A neutral N interstitial in InAl3N3P in Cm (24-atom cell, from the pure elements) was studied in PBE+D3 (remark: doubtful: it includes the strain energy of another functional's geometry), where its defect formation energy equals 1.1 eV.

Within SCAN, a neutral Hᵢ center in L12 Cu₃Au (supercell size: 32 atoms, chemical potential limit: Cu-rich) (remark: doubtful: it includes the strain energy of another functional's geometry) is found to have a defect formation energy of 0.3 eV.

Within PET-OMat-S (machine-learned potential), a neutral V_N center (site 1 of 4) in GeSi₂N₄ in Cc, #9 (28-atom host supercell, chemical potentials taken from the elemental phases) is found to have a defect formation energy of 3.6 eV.

A neutral V_Ti center in ZrTiN₂ in R3̄m, #166 (28-atom host supercell, chemical potentials taken from the elemental phases) was studied in SevenNet-0 (machine-learned potential), where its defect formation energy equals 3.4 eV.

A neutral V_Cd center (site 2 of 2) in a sheet of Cd₂AsPSe₆ (30-atom host supercell, chemical potentials taken from the elemental phases) was studied in WC (remark: doubtful: it includes the strain energy of another functional's geometry), where its defect formation energy equals 2.7 eV.

Within rSCAN, a neutral V_Pb center (site 2 of 2) in Pb₃Sn₂S₅ in C2/m, #12 (30-atom host supercell, chemical potentials taken from the elemental phases) (remark: doubtful: it includes the strain energy of another functional's geometry) is found to have a defect formation energy of 1.1 eV.

A neutral V_N center (site 3 of 3) in HfZrTiN₃ in Imm2, #44 (30-atom host supercell, chemical potentials taken from the elemental phases) was studied in GGA-PBE (remark: doubtful: it includes the strain energy of another functional's geometry), where its defect formation energy equals 3.5 eV.

A neutral V_Al center (site 1 of 2) in InGaAl₂O₆ in R3, #146 (40-atom host supercell, chemical potentials taken from the elemental phases) was studied in MACE-MPA-0+D3(BJ) (machine-learned potential), where its defect formation energy equals 11.5 eV.

A neutral Zr vacancy (site 1 of 2) in Zr4CrN5 in Immm (30-atom cell, from the pure elements) was studied in MACE-MPA-0 (machine-learned potential), where its defect formation energy equals 2.9 eV.

Within PET-OMat-S (machine-learned potential), a neutral Hfᵢ center in YHfZr₂ in P3m1, #156 (48-atom host supercell, chemical potentials taken from the elemental phases) is found to have a defect formation energy of 2.8 eV.

A neutral V_O center (next to 2 Hf and 1 Ir) in HfRu₂IrO₈ in Pmmm, #47 (24-atom host supercell, chemical potentials taken from the elemental phases) was studied in SevenNet-0 (machine-learned potential), where its defect formation energy equals 4.0 eV.

Within PET-OMat-S (machine-learned potential), a neutral Liᵢ center in M'-YTaO₄ in P2/c, #13 (24-atom host supercell, chemical potentials taken from the elemental phases) is found to have a defect formation energy of 0.3 eV.

A neutral K_Mg center in RbKMg₂F₆ in P4/mmm, #123 (30-atom host supercell, chemical potentials taken from the elemental phases) was studied in GGA-PBEsol, where its defect formation energy equals 7.6 eV.

A neutral Sb vacancy (next to 3 Al and 1 Ga) in Ga2AlPSb2 in P3m1 (24-atom cell, from the pure elements) was studied in TPSS (remark: doubtful: it includes the strain energy of another functional's geometry), where its defect formation energy equals 2.6 eV.

Within GGA-PBEsol, a neutral V_Sn center in half-Heusler MgCuSn (24-atom host supercell, chemical potentials taken from the elemental phases) is found to have a defect formation energy of 2.4 eV.

A neutral Hᵢ center in romarchite (SnO) ((001) biaxial strain ε = -0.75%, 32-atom cell, O-rich limit) was studied in LDA (remark: doubtful: it includes the strain energy of another functional's geometry), where its defect formation energy equals 0.9 eV.

A neutral Cᵢ center in gamma-MoC in P6̄m2, #187 (supercell size: 36 atoms, chemical potential limit: C-rich) was studied in PET-OMat-S (machine-learned potential), where its defect formation energy equals 4.4 eV.

Within MACE-MPA-0 (machine-learned potential), a neutral Zn vacancy in MnZn in Pm-3m (32-atom cell, Zn-rich) is found to have a defect formation energy of 1.6 eV.

A neutral Ta_Nb center in TaNbCN in R3m, #160 (28-atom host supercell, chemical potentials taken from the elemental phases) was studied in r²SCAN, where its defect formation energy equals 0.1 eV.

A neutral V_Al center (site 1 of 3) in InGa₂Al₃N₆ in Cm, #8 (36-atom host supercell, chemical potentials taken from the elemental phases) was studied in LDA (remark: doubtful: it includes the strain energy of another functional's geometry), where its defect formation energy equals 9.8 eV.

Within PW91, a neutral V_Mg center in CsCl-type MgAu (supercell size: 32 atoms, chemical potential limit: Mg-rich) (remark: doubtful: it includes the strain energy of another functional's geometry) is found to have a defect formation energy of 1.6 eV.

A neutral V_Nb center (next to 6 Se) in NbSSe in P6̄m2, #187 (24-atom host supercell, chemical potentials taken from the elemental phases) was studied in LDA (remark: doubtful: it includes the strain energy of another functional's geometry), where its defect formation energy equals 4.4 eV.

A neutral Pt_Ca center in CaPt₃O₄ in Pm3̄n, #223 (32-atom host supercell, chemical potentials taken from the elemental phases) was studied in GGA-PBEsol (remark: doubtful: it includes the strain energy of another functional's geometry), where its defect formation energy equals 9.3 eV.

Within MACE-MPA-0+D3(BJ) (machine-learned potential), a neutral S interstitial in 1T-HfS2 in P-3m1 (27-atom cell, S-rich) is found to have a defect formation energy of 1.3 eV.

Within PET-OMat-S (machine-learned potential), a neutral N interstitial in TaVC2 in P4/mmm (32-atom cell, from the pure elements) is found to have a defect formation energy of 3.9 eV.

A neutral Sb_S center in ullmannite (NiSbS) (24-atom host supercell, chemical potentials taken from the elemental phases) was studied in MACE-MPA-0 (machine-learned potential), where its defect formation energy equals 1.0 eV.

Within MACE-MPA-0 (machine-learned potential), a neutral Zr_Ti center (site 1 of 2) in Zr₂Ti₃N₅ in C2/m, #12 (30-atom host supercell, chemical potentials taken from the elemental phases) is found to have a defect formation energy of 0.2 eV.

Within GGA-PBE, a neutral Nb_Ti center (site 1 of 2) in Ti₂NbTa₂C₅ in Cm, #8 (30-atom host supercell, chemical potentials taken from the elemental phases) is found to have a defect formation energy of 0.8 eV.

A neutral Pb_Sb center in PbSbO₂Br in I4mm, #107 (25-atom host supercell, chemical potentials taken from the elemental phases) was studied in SevenNet-l3i5 (machine-learned potential), where its defect formation energy equals -0.4 eV.

Within GGA-PBE, a neutral Siᵢ center in Hf₆AlSiC₄ in P6̄m2, #187 (36-atom host supercell, chemical potentials taken from the elemental phases) is found to have a defect formation energy of 0.1 eV.

Within vdW-DF, a neutral W vacancy (site 2 of 2) in WN in P63/mmc (32-atom cell, N-rich) (remark: doubtful: it includes the strain energy of another functional's geometry) is found to have a defect formation energy of -3.2 eV.

A neutral As_Ga center in CuAu-I GaAlAs₂ (64-atom host supercell, chemical potentials taken from the elemental phases) was studied in optB88-vdW (remark: doubtful: it includes the strain energy of another functional's geometry), where its defect formation energy equals 2.3 eV.